{"compound": "CsCu2NiCl8", "space_group": "P-3", "method": "DFT-HSE06", "computed bandgap [eV]": 0.00}